According to B3LYP-D4/C-PCM, the aqueous cleavage of the Si-C bond of Si(OH)3-CH=CH2 (a cluster model of a low-k film, as made or after a plasma) by water (3 further explicit waters, in pure water, direct path with no adduct) (remark: this method missed its lab check; a lower path may exist) has an increase in Gibbs energy at 25 °C across the pair of points setting the barrier in ωB97M-V of 177.8 kJ mol⁻¹. At the r²SCAN+rVV10 level, the etch step (*O)3Si(OH) + H2O(g) → (*O)2Si(OH)2 + *OH (H2O breaking the Si-O back bond, with a neighbouring group of the surface as the proton's relay) on α-cristobalite SiO2(101) at a single-silanol coverage of 4.9 groups/nm² (1.63 nm² cell) shows a Si-O distance at the transition state (a bond that the reaction forms) of 1.80 Å, a O-H distance at the transition state (a bond that the reaction forms, shorter of two) of 1.09 Å, a O-H distance at the transition state (a bond that the reaction forms, longer of two) of 1.31 Å, a O-H distance at the transition state (a bond that the reaction breaks, shorter of two) of 1.12 Å, a O-H distance at the transition state (a bond that the reaction breaks, longer of two) of 1.41 Å and a silicon–oxygen separation in the transition state for the bond that breaks of 1.90 Å. According to transition-state theory on r²SCAN+rVV10, MoO2Cl2 adsorbed on a full inhibitor layer of hexanethiol (bound by HexSH → C6H13* + S* + ½ H2; 2.6 per nm²) on clean Mo(110) (1.54 nm² cell, gas at 10 Pa) (remark: not checked against measurements; the inhibitors move aside, over an unknown barrier; with estimated vibrations) has a log10 θeq of the intact molecule at 400 °C, neglecting reactions of 0.0. At the LAK on r²SCAN geometries level, an In atom (neighbours O at 2.04, 2.07, 2.10, 2.16 and 2.27 Å; nearest metal In at 3.09 Å; 3.1 Å from the defect) at interstitial H (charge +1; as a hydroxyl; nearest metals Ga at 2.4 Å, In at 2.7 Å, Ga at 2.8 Å, In at 2.9 Å and In at 3.1 Å) in a-In-Ga-O (cation ratio In:Ga = 1:1) (remark: such values missed their lab check, which had only other elements; a learned potential made the glass; includes a lasting rearrangement of the glass) shows an indium-115 quadrupolar coupling C_Q of -314 MHz and a η (EFG) of 0.46. At the HISS level, the O-site F dopant in amorphous InGaZnO (In/Ga/Zn = 2/1/1) (at an O site originally bonded to Ga at 1.83 Å, Ga at 1.84 Å, Zn at 2.03 Å) (remark: a learned potential made the glass; not checked against measurements; one site in one model; includes a lasting rearrangement of the glass) shows a charge-state transition level (1-/1+) under the CBM of -0.64 eV. According to HSE06 + Boltzmann transport with a constant mean free path, Li2PdSb (#216) (r2SCAN structure) (remark: the same calculation in r2SCAN missed its lab check) has an ordinary low-field Hall coefficient RH at 295 K (negative for electrons) of 2.53 ×10⁻¹⁰ m³/C. According to transition-state theory on r²SCAN+rVV10, MoCl5 adsorbed on a full inhibitor layer of (dimethylamino)trimethylsilane (bound by SiMe3(NMe2) → SiC5H14N* + ½ H2; 1.8 per nm²), less one molecule per cell, on bare Pt(111) (1.67 nm² cell, gas at 10 Pa) (remark: not checked against measurements; with estimated vibrations) has a log10 θeq of the intact molecule at 400 °C, neglecting reactions of 0.0. According to GGA-PBEsol, a 2-atom Ir cluster on TiN(111), with a full layer of O in the places of the next N, and H on one O in three (unreacted with the surface) (remark: the same calculation in r2SCAN+rVV10 missed its lab check; rests on an intact structure that is metastable against reacting with the surface; an idealized termination) has an energy of the heaped or upright form less the flat-lying form of 0.30 eV. At the rev-vdW-DF2 level, cyclo[CH2CHCHCHCHCH]/Al3Ti(110) adsorption system (Al-terminated surface) (remark: this method missed its lab check) shows a formation energy relative to CH4(g) and H2(g) of 6.04 eV. At the ωB97X-D3(BJ) level, the reactant complex of the gas-phase ligand exchange WH2Cp2 + Al(CH3)3 → WH(CH3)Cp2 + AlH(CH3)2 (singlet) shows a W-H internuclear distance for the bond broken in going from reactants to products of 1.70 Å, a Mayer bond order (MBO) of the W–H bond cleaved during the reaction of 0.74, an Al-C internuclear distance for the bond broken in going from reactants to products of 1.98 Å, a Mayer bond order (MBO) of the Al–C bond cleaved during the reaction of 1.02, a d(W–C) for the bond formed by the reaction of 4.02 Å and a bond order (Mayer) of the W–C bond formed on going from reactants to products of 0.00. According to LAK on r²SCAN geometries, an O atom (bonded to 2 In, 1 Ga and 1 Zn; 2.80 Å from the defect) at interstitial H (charge -1; as H on metal; nearest metals Zn at 1.6 Å, In at 1.9 Å, Zn at 2.9 Å, In at 3.1 Å and Ga at 3.2 Å) in a-InGaZnO4 model prepared by cooling at 270 K/ps (remark: such values missed their lab check; a learned potential made the glass; usually not the lowest form at this charge) has a C_Q(¹⁷O) of -2.42 MHz. According to LDA, polar orthorhombic Hf0.5Zr0.5O2 (space group 29) with a cation-site Ge fraction of 6.25% ((111) film at -2% biaxial strain, one quasi-random Hf15Zr15Ge2O64 cell, uniform polarization reversal with oxygen crossing the cation planes, through Pbcm) (remark: not checked against measurements) has a ferroelectric switching barrier of 123.7 meV per formula unit, a relative energy of the reversed state (initial state = 0, dopants not redistributed) of -9.9 meV per formula unit and a switched charge density along c divided by two (Ps) of 72.7 μC/cm2.